Simulation summary

## K3Na2LiAsP17 in P1, temperature: 300
r²SCAN results
c-axis phonon thermal conductivity κph at T = 300 K (Boltzmann transport equation, r²SCAN meta-GGA): 0.32 W/(m·K)

## KSrIrWO6 in F-43m
r2SCAN+U results
theoretical density: 8.11 g/cm^3

## Zn2TeS (120) surface in Pna21
r²SCAN results
E_surf: 0.35 J/m2

## InNb2O4F2 in I41/amd
r²SCAN results
vF (rms): 2.41 10⁵ m/s

## KCaLa(O2)F4 in Cm
GGA-PBEsol results
shear modulus G: 20 GPa
E-modulus: 54 GPa

## Ga3AlN4 in P63mc, (10-10) surface
r²SCAN results
E_surf: 1.89 J/m2

## Bi3SbS6 in R-3m
HSE results
theoretical direct band gap: 0.98 eV

## tantalum boride Ta3B2 in Cmmm
r²SCAN results
E_compound − E_competing phases: 30 meV/atom
electronic density of states at the Fermi level N(EF): 0.28 per eV per atom

## Rb2ZnAlAs2Br in Cmme
r²SCAN results
total magnetic moment per atom: 0.00 μ_B/atom

## Sc2HfAu6 in I4/mmm
GGA-PBEsol results
bulk modulus B: 153 GPa

## Cs3Fe2AuAl2H12 in P-1
the Bethe-Salpeter equation (on r2SCAN's bands) results
Eb^BSE (lowest singlet exciton): 1.460 eV
first bright exciton energy above S1: 1164 meV
E(first non-dark singlet) − E(S1): 1164 meV
total oscillator strength f_tot of the first bright exciton: 0.17 per nm³
polarization-maximized oscillator strength of the lowest bright excitonic transition: 0.5 per nm³
E(S1) − E(T1): 465.8 meV

## ScPSe4 in C2/m
HSE results
formation energy: -0.86 eV/atom

## scandium titanium niobium nitride Sc4TiNb4N2 in I4/mmm
r²SCAN results
theoretical bandgap: 0.00 eV

## zinc oxide in Pnma
r2SCAN+rVV10 results
shear modulus G: 32 GPa
E-modulus: 89 GPa
experiment: ZnO (P63mc): shear modulus = 45.5 GPa (298 K, isotropic average from single-crystal elastic constants), Young's modulus = 127 GPa (ceramic, 298 K, extrapolated to zero porosity)

## CaZn2 intermetallic in P63/mmc, (0001)-oriented surface
r²SCAN results
E_surf: 0.94 J/m2

## LuSi3O in P-3m1
r2SCAN+rVV10 results
formation energy: -1.40 eV/atom

## DyPtIn intermetallic in P-62m
r²SCAN results
formation energy: -1.15 eV/atom

## Sc3HfTc2Al2 intermetallic in Pn-3m
Meep, on r2SCAN results
wire-grid polarisation extinction ratio for 365 nm light: 40.7 dB
wire-grid polarizer transmittance at 365 nm: 64 %

## iron hafnium telluride FeHfTe in F-43m, (111)-oriented surface, spin-paired calculation
r²SCAN results
remark: may be polar
E_surf: 1.55 J/m2

## lanthanum aluminum antimonide LaAl4Sb5 in P3m1, gap: HSE06, wavelength: 365, period: 100, width: 30, height: 150
r2SCAN, with independent particles results
refractive index n of the film at 365 nm: 4.17
extinction coefficient k of the film at 365 nm: 1.79

## nickel platinum oxide NiPtO3 in R3c
r2SCAN+U with the gap of HSE06, with independent particles results
extinction coefficient k of the film at 248 nm: 1.55
refractive index n of the film at 248 nm: 2.56

## stannite Ag2ZnSiSe4 in I-42m, temperature: 600, bands: hse06, carriers: holes, doping: 19
AMSET without the carriers' screening of phonons (r2SCAN's bands fitted to HSE06's, with spin-orbit coupling) results
μh (AMSET, 600 K): 8 cm2/V·s
hole mobility μh at 600 K along the second-highest-mobility axis (AMSET): 11 cm2/V·s
POP share of the total hole scattering rate at 600 K (pure crystal): 91 %
Fröhlich scattering rate for holes in the pristine material at 600 K: 180.4 per ps
hole mobility at p = 10¹⁹ cm⁻³ and 600 K (AMSET): 7 cm2/V·s
σ (p = 10¹⁹ cm⁻³, 600 K, AMSET): 11 S/cm

## infinite-layer CaCuO2
HSE06, on the structure from r2SCAN+U results
high-frequency relative permittivity: 4.94

## Li2Ti2NiPdIn2 in P-4m2
HSE results
theoretical bandgap: 0.59 eV

## MgV4O9 in P4/n
r2SCAN+U results
theoretical direct band gap: 2.30 eV

## Sb2S5 in P21
DD-RSH-CAM with spin-orbit coupling results
theoretical difference between the lowest direct and fundamental band gaps (E_dir − Eg) in DD-RSH-CAM: 0.36 eV

## Cs4Te2Se3S (101) surface in Pm
r2SCAN+rVV10 results
E_surf: 0.26 J/m2

## LuB in R-3m, spin-orbit: if heavy
Eliashberg theory (on r2SCAN's linear response, with PBEsol's spin-orbit correction) results
superconducting transition temperature from isotropic Eliashberg theory: 0.4 K
Tc (anisotropic Eliashberg, r2SCAN, any SOC correction included): 0.7 K
electron-phonon coupling strength: 0.41
logarithmic average phonon frequency ω_log in r2SCAN, including any spin-orbit correction: 22.5 meV
γ (r2SCAN, with SOC correction if any): 3.08 mJ/(mol K²)
intrinsic London penetration depth from r²SCAN, with any correction for spin-orbit coupling: 58 nm

## Li4ReO5 in I4/m
r²SCAN results
shear modulus G: 69 GPa
E-modulus: 165 GPa

## Dy2MgTa2WN6 (001) surface in Cmcm
r²SCAN results
remark: may be polar
E_surf: 3.69 J/m2

## selenium dioxide in P21
r2SCAN+rVV10 results
highest zone-centre vibrational wavenumber excluding the longitudinal-optical (LO) shift: 949 cm-1
position of the strongest Raman peak between 700 and 1400 cm⁻¹: 949 cm-1
Raman efficiency of the most intense line between 700 and 1400 cm⁻¹: 705.3 10⁻⁹ per cm and steradian
fraction of the full spectrum's integrated Raman intensity due to the strongest line from 700 to 1400 cm⁻¹: 30 %
total Raman efficiency S_tot in the 700–1400 cm⁻¹ window without LO lines: 813.7 10⁻⁹ per cm and steradian

## strontium mercury antimonide Sr3Hg3Sb4 in I-43d, temperature: 300, bands: hse06, carriers: electrons, doping: 19
strained cells' stresses (r2SCAN) results
longitudinal modulus CL as entered in AMSET: 74 GPa